DFT results

| crystal | space group | case | theory | remark | result |
|---|---|---|---|---|---|
| Al5Ga2As2Sb5 | R3m, rhombohedral | -1.2% uniaxial strain along [0001] | PET-OMat-S (machine-learned potential) | - | lowest q = 0 optical phonon frequency ν_opt (minus sign if imaginary) 29.02 1/cm |
| Li2KF3 | Immm, orthorhombic | -0.8% biaxial strain in the (010) plane | evGW0@PBEsol | - | theoretical band gap 11.76 eV |
| TaMg3N3 | Cmcm, orthorhombic | +2% biaxial strain in the (100) plane, other dimensions held | r2SCAN meta-GGA | without LO-TO splitting | highest-frequency Γ mode without LO–TO splitting 847 1/cm |
| GaTlPAs | R3m, rhombohedral | - | r2SCAN meta-GGA | - | DOS within ~0.2 eV of E_F 0.025 states/eV per atom |
| Zn4MgSe2Te3 | I-4m2, tetragonal | - | SevenNet-0 (machine-learned potential) | - | E_f -0.68 eV per atom |
| Sc3Co2Ga | P4/mmm | -2.4% uniaxial strain along [001] | HSE06 hybrid DFT | - | volume 17.2 Å³/atom |
| ZnMgLi2Rb2Se4 | C222, orthorhombic | - | r²SCAN+D3(BJ)-ATM | without LO-TO splitting | highest-frequency Γ mode without LO–TO splitting 432 1/cm |
| Mn2SrF6 | P-31m, trigonal | - | r2SCAN meta-GGA | - | maximum local spin moment 4.432 Bohr magnetons |
| NiIrZrSi2 | I-4m2, tetragonal | on the lattice of ZrCoNiSi2 | GGA-PBEsol | - | lowest q = 0 optical phonon frequency ν_opt (minus sign if imaginary) 160.4 1/cm |
| Pb3SnO4 | I4mm, tetragonal | - | r2SCAN meta-GGA | - | theoretical band gap 1.35 eV |
| InAlLi2Se4 | I-4, tetragonal | - | DFT-LDA | - | directionally averaged hole effective mass (harmonic mean) 0.569 m₀ |
| GaCu2AgS4 | I-42m, tetragonal | - | GGA-PBEsol | - | intrinsic resistivity at 300 K 41.3 μΩ·cm |
| CoRuVSi3 | R3m, rhombohedral | - | GGA-PBEsol | - | DOS within ~0.2 eV of E_F 0.717 states/eV per atom |
| HgSb2Se2Cl2 | C2/m, monoclinic | +2.4% biaxial strain in the (001) plane | GGA-PBEsol | doubtful | ε_∞ (isotropic average) 11.11; static refractive index n(0) averaged over directions 3.333 |
| NiIrBa2O6 | Fm-3m, cubic | - | HSE06 hybrid DFT | - | lowest q = 0 optical phonon frequency ν_opt (minus sign if imaginary) 121.0 1/cm |
| AlYCO | R-3m, rhombohedral | - | HSE12 | - | CBM effective mass 0.40 m₀ |
| NaMgSb | F-43m | - | GGA-PBEsol | - | CBM effective mass 0.09 m₀ |
| InAlGa4N4SbP | Cm, monoclinic | - | PET-OMat-S (machine-learned potential) | - | arithmetic mean of the Voigt and Reuss shear moduli 57.63 GPa; VRH Young's modulus 145.7 GPa; highest Gamma-point phonon wavenumber of the calculated cell 571.8 1/cm; ν_H 0.264; polycrystalline longitudinal sound velocity 5.708 km s⁻¹; polycrystalline transverse sound velocity 3.232 km s⁻¹ |
| BeMn3Te4 | Cm | - | HSEsol | - | directionally averaged hole effective mass (harmonic mean) 0.677 m₀; maximum local spin moment 4.544 Bohr magnetons |
| BaCo2Sn2 | I4/mmm | - | SevenNet-l3i5 (machine-learned potential) | - | volume 23.6 Å³/atom |
| CsK2Na2H5 | C2/m | - | GGA-PBEsol | - | directionally averaged hole effective mass (harmonic mean) 1.393 m₀; arithmetic mean of the Voigt and Reuss shear moduli 7.66 GPa; VRH Young's modulus 18.91 GPa; highest Gamma-point phonon wavenumber of the calculated cell 777.1 1/cm; CsK4H5–CsNa4H5 mixing energy (C2/m endmembers as reference) 22.64 meV per atom; ν_H 0.234 |
| Hf3SiO8 | Immm, orthorhombic | - | WC | - | theoretical minimum vertical band gap 2.674 eV |
| Ni3Fe6SiGe2 | Imm2, orthorhombic | - | GGA-PBEsol | - | compression modulus 204 GPa |
| BiLi12Sb3 | Pm-3m, cubic | - | LDA (VWN) | - | theoretical band gap 0.48 eV |